Simulation summary

the Boltzmann equation for a metal (on r2SCAN's electron-phonon coupling, with PBEsol's spin-orbit correction) predicts that CsHf3Bi5 in P6/mmm, #191 (spin-orbit: if heavy) has a ρ_ph(300 K) from r2SCAN with any SOC correction of 63.93 μΩ·cm, an electrical resistivity due to phonon scattering at 300 K along the least resistive direction of 43.04 μΩ·cm, a maximum-to-minimum directional resistivity ratio of 50.55, a conduction-electron mean free path at 300 K calculated with r2SCAN plus any correction for spin-orbit interaction of 3.8 nm, a Drude relaxation time at 300 K (r2SCAN, with any spin-orbit correction) of 6.6 fs and a line resistivity at 8 nm linewidth and 300 K (square cross-section, r2SCAN with any spin-orbit coupling correction) of 52.4 μΩ·cm. phonons alone in r2SCAN, at 300 K gives ScZr2B2N2 in R-3m, #166 (spin-orbit: if heavy) a ρ_ph(300 K) from r2SCAN with any SOC correction of 19.84 μΩ·cm and a conduction-electron mean free path at 300 K calculated with r2SCAN plus any correction for spin-orbit interaction of 13.9 nm. phonons alone in r2SCAN, at 300 K gives Rb3O in P63/mcm, #193 (spin-orbit: if heavy) (remark: relaxed again to an a axis 6% longer than its try's) a ρ_ph(300 K) from r2SCAN with any SOC correction of 35.94 μΩ·cm and a conduction-electron mean free path at 300 K calculated with r2SCAN plus any correction for spin-orbit interaction of 16.3 nm. phonons alone in r2SCAN, at 300 K gives Y4AsSe3 in P4/mmm, #123 (spin-orbit: if heavy) a ρ_ph(300 K) from r2SCAN with any SOC correction of 30.41 μΩ·cm and a conduction-electron mean free path at 300 K calculated with r2SCAN plus any correction for spin-orbit interaction of 4.7 nm. the Boltzmann equation for a metal (on r2SCAN's electron-phonon coupling, with PBEsol's spin-orbit correction) gives Pt2MoO4 in R-3m, #166 (spin-orbit: if heavy) a ρ_ph(300 K) from r2SCAN with any SOC correction of 9.59 μΩ·cm, a r2SCAN electron-phonon resistivity at 300 K in the lowest-resistivity direction, including any SOC correction of 6.40 μΩ·cm, a r2SCAN electrical resistivity anisotropy ratio (max/min, including any SOC correction) of 402.97, a conduction-electron mean free path at 300 K calculated with r2SCAN plus any correction for spin-orbit interaction of 28.8 nm, a Drude relaxation time at 300 K of 37.0 fs and a line resistivity at 8 nm linewidth and 300 K (square cross-section, r2SCAN with any spin-orbit coupling correction) of 12.2 μΩ·cm. phonons alone in r2SCAN, at 300 K gives CoBe8Ga in R3m (spin-orbit: if heavy) a ρ_ph(300 K) from r2SCAN with any SOC correction of 29.95 μΩ·cm and a conduction-electron mean free path at 300 K calculated with r2SCAN plus any correction for spin-orbit interaction of 5.9 nm. the Boltzmann equation for a metal (on r2SCAN's electron-phonon coupling, with PBEsol's spin-orbit correction) gives Ta3W2Al in P4/mmm (spin-orbit: if heavy) a ρ_ph(300 K) from r2SCAN with any SOC correction of 43.11 μΩ·cm, an electrical resistivity due to phonon scattering at 300 K along the least resistive direction of 37.76 μΩ·cm, a maximum-to-minimum directional resistivity ratio of 1.59, a conduction-electron mean free path at 300 K calculated with r2SCAN plus any correction for spin-orbit interaction of 5.7 nm, a Drude relaxation time at 300 K (r2SCAN, with any spin-orbit correction) of 12.9 fs and a line resistivity at 8 nm linewidth and 300 K (square cross-section, r2SCAN with any spin-orbit coupling correction) of 60.9 μΩ·cm. phonons alone in r2SCAN, at 300 K gives SrCo2Al9 in P6/mmm (spin-orbit: if heavy) a ρ_ph(300 K) from r2SCAN with any SOC correction of 12.15 μΩ·cm and a conduction-electron mean free path at 300 K calculated with r2SCAN plus any correction for spin-orbit interaction of 28.0 nm. phonons alone in r2SCAN, at 300 K gives Na2AgAl4Si2 in I4/mmm, #139 (spin-orbit: if heavy) a ρ_ph(300 K) from r2SCAN with any SOC correction of 22.98 μΩ·cm and a conduction-electron mean free path at 300 K calculated with r2SCAN plus any correction for spin-orbit interaction of 17.1 nm. phonons alone in r2SCAN, at 300 K predicts that Ni3InGaGe in P-6m2, #187 (spin-orbit: if heavy) has a ρ_ph(300 K) from r2SCAN with any SOC correction of 12.60 μΩ·cm and a conduction-electron mean free path at 300 K calculated with r2SCAN plus any correction for spin-orbit interaction of 9.2 nm. phonons alone in r2SCAN, at 300 K gives ZrSiS in P4/nmm, #129 (spin-orbit: if heavy) a ρ_ph(300 K) from r2SCAN with any SOC correction of 19.34 μΩ·cm and a conduction-electron mean free path at 300 K calculated with r2SCAN plus any correction for spin-orbit interaction of 26.7 nm. the Boltzmann equation for a metal (on r2SCAN's electron-phonon coupling, with PBEsol's spin-orbit correction) predicts that BiIn4Te3 in Pm-3m (spin-orbit: if heavy) has a ρ_ph(300 K) from r2SCAN with any SOC correction of 24.04 μΩ·cm, a r2SCAN electron-phonon resistivity at 300 K in the lowest-resistivity direction, including any SOC correction of 24.04 μΩ·cm, a r2SCAN electrical resistivity anisotropy ratio (max/min, including any SOC correction) of 1.00, a conduction-electron mean free path at 300 K calculated with r2SCAN plus any correction for spin-orbit interaction of 6.7 nm, a Drude relaxation time at 300 K (r2SCAN, with any spin-orbit correction) of 6.2 fs and a line resistivity at 8 nm linewidth and 300 K (square cross-section, r2SCAN with any spin-orbit coupling correction) of 34.9 μΩ·cm. the Boltzmann equation for a metal (on r2SCAN's electron-phonon coupling, with PBEsol's spin-orbit correction) gives OsO3 in Pm-3m (spin-orbit: if heavy) a ρ_ph(300 K) from r2SCAN with any SOC correction of 5.75 μΩ·cm, a r2SCAN electron-phonon resistivity at 300 K in the lowest-resistivity direction, including any SOC correction of 5.75 μΩ·cm, a r2SCAN electrical resistivity anisotropy ratio (max/min, including any SOC correction) of 1.00, a conduction-electron mean free path at 300 K calculated with r2SCAN plus any correction for spin-orbit interaction of 17.2 nm, a Drude relaxation time at 300 K (r2SCAN, with any spin-orbit correction) of 23.2 fs and a line resistivity at 8 nm linewidth and 300 K (square cross-section, r2SCAN with any spin-orbit coupling correction) of 11.0 μΩ·cm. the Boltzmann equation for a metal (on r2SCAN's electron-phonon coupling, with PBEsol's spin-orbit correction) predicts that Hf2InC MAX phase (spin-orbit: if heavy) has a ρ_ph(300 K) from r2SCAN with any SOC correction of 13.03 μΩ·cm, a r2SCAN electron-phonon resistivity at 300 K in the lowest-resistivity direction, including any SOC correction of 9.42 μΩ·cm, a r2SCAN electrical resistivity anisotropy ratio (max/min, including any SOC correction) of 5.90, a conduction-electron mean free path at 300 K calculated with r2SCAN plus any correction for spin-orbit interaction of 16.1 nm, a Drude relaxation time at 300 K of 22.2 fs and a line resistivity at 8 nm linewidth and 300 K (square cross-section, r2SCAN with any spin-orbit coupling correction) of 18.6 μΩ·cm. phonons alone in r2SCAN, at 300 K gives Li2Pd in R-3m, #166 (spin-orbit: if heavy) a ρ_ph(300 K) from r2SCAN with any SOC correction of 4.20 μΩ·cm and a conduction-electron mean free path at 300 K calculated with r2SCAN plus any correction for spin-orbit interaction of 27.4 nm. the Boltzmann equation for a metal (on r2SCAN's electron-phonon coupling, with PBEsol's spin-orbit correction) gives Ta3Tc in P4/nmm, #129 (spin-orbit: if heavy) a ρ_ph(300 K) from r2SCAN with any SOC correction of 10.01 μΩ·cm, a r2SCAN electron-phonon resistivity at 300 K in the lowest-resistivity direction, including any SOC correction of 7.79 μΩ·cm, a r2SCAN electrical resistivity anisotropy ratio (max/min, including any SOC correction) of 2.99, a conduction-electron mean free path at 300 K calculated with r2SCAN plus any correction for spin-orbit interaction of 10.7 nm, a Drude relaxation time at 300 K (r2SCAN, with any spin-orbit correction) of 14.0 fs and a line resistivity at 8 nm linewidth and 300 K (square cross-section, r2SCAN with any spin-orbit coupling correction) of 17.0 μΩ·cm. phonons alone in r2SCAN, at 300 K predicts that NiZnAl4 in P4/nbm, #125 (spin-orbit: if heavy) has a ρ_ph(300 K) from r2SCAN with any SOC correction of 9.98 μΩ·cm and a conduction-electron mean free path at 300 K calculated with r2SCAN plus any correction for spin-orbit interaction of 10.4 nm. the Boltzmann equation for a metal (on r2SCAN's electron-phonon coupling, with PBEsol's spin-orbit correction) gives TaMoB2 in Amm2, #38 (spin-orbit: if heavy) a ρ_ph(300 K) from r2SCAN with any SOC correction of 15.64 μΩ·cm, a r2SCAN electron-phonon resistivity at 300 K in the lowest-resistivity direction, including any SOC correction of 13.22 μΩ·cm, a r2SCAN electrical resistivity anisotropy ratio (max/min, including any SOC correction) of 1.63, a conduction-electron mean free path at 300 K calculated with r2SCAN plus any correction for spin-orbit interaction of 6.8 nm, a Drude relaxation time at 300 K (r2SCAN, with any spin-orbit correction) of 9.0 fs and a line resistivity at 8 nm linewidth and 300 K (square cross-section, r2SCAN with any spin-orbit coupling correction) of 22.9 μΩ·cm. the Boltzmann equation for a metal (on r2SCAN's electron-phonon coupling, with PBEsol's spin-orbit correction) gives CsTi4Ge4Te4 in Cmmm (spin-orbit: if heavy) a ρ_ph(300 K) from r2SCAN with any SOC correction of 29.08 μΩ·cm, an electrical resistivity due to phonon scattering at 300 K along the least resistive direction of 19.43 μΩ·cm, a maximum-to-minimum directional resistivity ratio of 105.30, a conduction-electron mean free path at 300 K calculated with r2SCAN plus any correction for spin-orbit interaction of 10.9 nm, a Drude relaxation time at 300 K (r2SCAN, with any spin-orbit correction) of 25.0 fs and a line resistivity at 8 nm linewidth and 300 K (square cross-section, r2SCAN with any spin-orbit coupling correction) of 30.7 μΩ·cm. phonons alone in r2SCAN, at 300 K gives SrCaN in R3m, #160 (spin-orbit: if heavy) a ρ_ph(300 K) from r2SCAN with any SOC correction of 9.70 μΩ·cm and a conduction-electron mean free path at 300 K calculated with r2SCAN plus any correction for spin-orbit interaction of 36.6 nm. phonons alone in r2SCAN, at 300 K predicts that ScCoGa2Al11 in P4mm, #99 (spin-orbit: if heavy) has a ρ_ph(300 K) from r2SCAN with any SOC correction of 8.77 μΩ·cm and a conduction-electron mean free path at 300 K calculated with r2SCAN plus any correction for spin-orbit interaction of 15.5 nm. phonons alone in r2SCAN, at 300 K predicts that NaCa2C6S2 in R3m, #160 (spin-orbit: if heavy) has a ρ_ph(300 K) from r2SCAN with any SOC correction of 10.22 μΩ·cm and a conduction-electron mean free path at 300 K calculated with r2SCAN plus any correction for spin-orbit interaction of 29.9 nm. phonons alone in r2SCAN, at 300 K gives YGa2 in P6/mmm (spin-orbit: if heavy) a ρ_ph(300 K) from r2SCAN with any SOC correction of 27.73 μΩ·cm and a conduction-electron mean free path at 300 K calculated with r2SCAN plus any correction for spin-orbit interaction of 6.1 nm. phonons alone in r2SCAN, at 300 K predicts that Ru4Pd2Ag7Zn2Ge2Si in P4/mmm, #123 (spin-orbit: if heavy) has a ρ_ph(300 K) from r2SCAN with any SOC correction of 8.91 μΩ·cm and a conduction-electron mean free path at 300 K calculated with r2SCAN plus any correction for spin-orbit interaction of 19.5 nm.